Calculated properties

PBEsol run on Zr₂TiZn₃ in P4/mmm finished: elastic constant C33 = 153.0 GPa, elastic constant C44 = 86.24 GPa, Poisson's ratio (Hill average) = 0.313, longitudinal speed of sound in a polycrystal = 5.200 km/s, transverse speed of sound in a polycrystal = 2.714 km/s, elastic Debye temperature = 352.7 K
r2SCAN run on ZrAgSn in P6̄2m, on the lattice of ZrAgAl finished: elastic constant C33 = 196.0 GPa, elastic constant C44 = 63.65 GPa, Poisson's ratio (Hill average) = 0.403, longitudinal speed of sound in a polycrystal = 4.999 km/s, transverse speed of sound in a polycrystal = 2.019 km/s, elastic Debye temperature = 256.4 K
r2SCAN run on CuZr2Sb3 in P-4m2 finished: elastic constant C33 = 165.5 GPa, elastic constant C44 = 37.40 GPa, Poisson's ratio (Hill average) = 0.285, longitudinal speed of sound in a polycrystal = 4.621 km/s, transverse speed of sound in a polycrystal = 2.532 km/s, elastic Debye temperature = 299.1 K
PBEsol run on Hf₄MoIr₃ in I4/mmm finished: elastic constant C33 = 367.6 GPa, elastic constant C44 = 84.66 GPa, Poisson's ratio (Hill average) = 0.316, longitudinal speed of sound in a polycrystal = 4.476 km/s, transverse speed of sound in a polycrystal = 2.321 km/s, elastic Debye temperature = 300.3 K
r2SCAN run on MgSn₃S₄ in R3̄m finished: elastic constant C33 = 99.48 GPa, elastic constant C44 = 44.95 GPa, Poisson's ratio (Hill average) = 0.282, longitudinal speed of sound in a polycrystal = 4.802 km/s, transverse speed of sound in a polycrystal = 2.647 km/s, elastic Debye temperature = 309.1 K
PBEsol run on chalcopyrite cadmium germanium phosphide in I4̄2d finished: elastic constant C33 = 101.1 GPa, elastic constant C44 = 49.71 GPa, Poisson's ratio (Hill average) = 0.286, longitudinal speed of sound in a polycrystal = 5.188 km/s, transverse speed of sound in a polycrystal = 2.840 km/s, elastic Debye temperature = 335.6 K [lab value: Debye temperature 340 K (chalcopyrite, calorimetric, 0 K value, low-temperature specific heat)]
HSE06 run on BaAu₃Cu₂ in P6/mmm, on the lattice of BaPt3Cu2 finished: elastic constant C33 = 212.5 GPa, elastic constant C44 = 44.42 GPa, Poisson's ratio (Hill average) = 0.357, longitudinal speed of sound in a polycrystal = 3.918 km/s, transverse speed of sound in a polycrystal = 1.847 km/s, elastic Debye temperature = 235.4 K
PBEsol run on Ca₄PdS₆ in R3̄c finished: elastic constant C33 = 90.73 GPa, elastic constant C44 = 18.76 GPa, Poisson's ratio (Hill average) = 0.303, longitudinal speed of sound in a polycrystal = 4.896 km/s, transverse speed of sound in a polycrystal = 2.605 km/s, elastic Debye temperature = 315.2 K
r2SCAN run on BaRh3Ni2 in P6/mmm finished: elastic constant C33 = 249.4 GPa, elastic constant C44 = 69.42 GPa, Poisson's ratio (Hill average) = 0.318, longitudinal speed of sound in a polycrystal = 4.906 km/s, transverse speed of sound in a polycrystal = 2.537 km/s, elastic Debye temperature = 330.6 K
PBEsol run on Zr₂IrCo in R3̄m finished: elastic constant C33 = 257.3 GPa, elastic constant C44 = 43.69 GPa, highest zone-centre vibration of the computed cell = 214.4 cm⁻¹, largest spin moment on one atom = 1.124 μB, Poisson's ratio (Hill average) = 0.379, longitudinal speed of sound in a polycrystal = 4.768 km/s
rVV10 run on La₃Te₄ in R3̄m, on the lattice of La3Se4 finished: elastic constant C33 = 98.47 GPa, elastic constant C44 = 36.04 GPa, Poisson's ratio (Hill average) = 0.386
r2SCAN run on GaB₂NSb₂ in P3m1 finished: elastic constant C33 = 255.0 GPa, elastic constant C44 = 61.23 GPa, Poisson's ratio (Hill average) = 0.214, longitudinal speed of sound in a polycrystal = 5.827 km/s, transverse speed of sound in a polycrystal = 3.514 km/s, elastic Debye temperature = 456.9 K